First-principles data

Cu2NiO3 (P4_2/mmc), [110] axis strained uniaxially by -1.2%; MS2; density of electronic states g(E) within roughly 0.4 eV on either side of the Fermi level: 0.618 states/eV per atom
SrAl2HfO6 (R32), on the lattice of BaAl2HfO6; r²SCAN+rVV10 (remark: doubtful); direction-averaged hole mass mh (harmonic mean): 1.676 m₀
alpha-cristobalite SiO2 (P41212); MS2 (remark: doubtful: it includes the strain energy of another functional's geometry); formation enthalpy: -2.69 eV atom⁻¹; vs experimental value: formation enthalpy -909.5 kJ/mol (α-cristobalite, 298 K)
PdNi3Pt2Si2 (Pm); PET-OMat-S (machine-learned potential) (remark: without LO-TO splitting); highest optical phonon frequency at Γ: 367 cm⁻¹